Computed values

We ran r²SCAN on B2 PdAl(111) (terminated by a half-occupied layer of Pd over Al) and found that its work function Φ is 4.53 eV.
We ran r²SCAN on the (10-17) surface of Sc4SeS2 [R-3m] (ending in Sc over S) and found that its work function Φ is 3.11 eV.